Calculated properties

revPBE gives Cd3SnS4 (P4/mmm) a calculated E$_g$ of 0.0 eV.